NaBa2BiO (P4/mmm) / r²SCAN+rVV10 / calculated lowest direct bandgap: 0.06 eV
tetragonal Cd2Mn4Sr2BaAs4 (I4/mmm, tetragonal) / DFT (r2SCAN) / net spin moment: 0.0 μB/atom
monoclinic V4Nb2O9 (Cc, monoclinic) / DFT (r2SCAN) / theoretical density: 5.51 g/cm^3 / energy relative to competing phases: 65 meV per atom / E_coh per atom: 6.40 eV/atom
tetragonal HgLi2SiTe4 (I-42m, tetragonal) / r²SCAN+rVV10 / V/N: 30 Å³/atom
Nb3V2Ge (C2/c) / DFT (r2SCAN) / net spin moment: 0.0 μB/atom
rhombohedral ZrSc2MgO6 (R3, rhombohedral) / hybrid DFT (HSE06) / calculated lowest direct bandgap: 6.30 eV / calculated band gap with SOC: 6.24 eV
Sr2TmRuO6 (P21/c) / DFT (r2SCAN) / enthalpy of formation: -2.8 eV/atom
triclinic MoNSeO7 (P-1, triclinic) / r²SCAN+rVV10 / enthalpy of formation: -1.1 eV/atom
VPd2 (Cmcm), u: 4.2, double counting: fixed, bands: pbesol, kelvin: 600 / PBEsol+DMFT at 600 K with U = 4.2 eV and a fixed double counting / share of the density of states projected onto magnetic ions at the poorer gap edge in dynamical mean-field theory (0 if there is no gap or a wide band sets it): 0.00 %
cubic Ga3MnRb (Pm-3m, cubic) / DFT (r2SCAN) / highest magnetic moment on any atom: 1.81 Bohr magnetons / μ_0M_s: 0.10 T / modulus of the electron spin polarization P(EF): 72 % / energy of the lowest non-ferromagnetic order relative to the ferromagnetic state: 15.4 meV per magnetic atom
hexagonal LiBe3AlC2H2 (P63mc, hexagonal) / DFT (r2SCAN) / net spin moment: 0.0 μB/atom
monoclinic Zn3BaO4 (P21, monoclinic) / DFT (r2SCAN) / calculated lowest direct bandgap: 1.51 eV
tetragonal Al4RhFe3(110) (I4/mmm, tetragonal) / DFT (r2SCAN) / γ_surf: 1.9 J m-2
BaMg5Bi4 (P-3m1) / r²SCAN+rVV10 / enthalpy of formation: -0.5 eV/atom
SrFeAsO (P21/m) / DFT (r2SCAN) / theoretical density: 5.72 g/cm^3 / energy relative to competing phases: 95 meV per atom / E_coh per atom: 4.50 eV/atom / DOS at EF: 0.23 per eV per atom
tetragonal Zn3PtPdIrCoCr (P4/nmm, tetragonal) / DFT (r2SCAN) (remark: the magnetic order is undecided) / highest magnetic moment on any atom: 1.94 Bohr magnetons / μ_0M_s: 0.30 T / modulus of the electron spin polarization P(EF): 34 % / energy of the lowest non-ferromagnetic order relative to the ferromagnetic state: -0.4 meV per magnetic atom
trigonal Zn4IrC3 (P-3m1, trigonal) / DFT (r2SCAN) / enthalpy of formation: -0.1 eV/atom
monoclinic Ge3Sb4 (Pm, monoclinic) / r²SCAN+rVV10 / enthalpy of formation: 0.0 eV/atom
KSrTiRuO6 (Pmmm) / DFT (r2SCAN) / highest magnetic moment on any atom: 1.33 Bohr magnetons / μ_0M_s: 0.00 T / energy of the lowest non-ferromagnetic order relative to the ferromagnetic state: -245 meV per magnetic atom
tetragonal Pt2Ni3Co (P4/mmm, tetragonal) / DFT (r2SCAN) / highest magnetic moment on any atom: 2.10 Bohr magnetons / μ_0M_s: 0.81 T / modulus of the electron spin polarization P(EF): 65 % / energy of the lowest non-ferromagnetic order relative to the ferromagnetic state: 19 meV per magnetic atom
monoclinic TaGa2O3 (P21/m, monoclinic) / DFT (r2SCAN) / net spin moment: 0.0 μB/atom
MnCoAs (F-43m) / DFT (r2SCAN) / net spin moment: 1.0 μB/atom
monoclinic Y2Ca3Sb4 (P21/c, monoclinic) / DFT (r2SCAN) / net spin moment: 0.0 μB/atom
monoclinic MoMgLiN3 (Cc, monoclinic) / DFT (r2SCAN) / V/N: 13 Å³/atom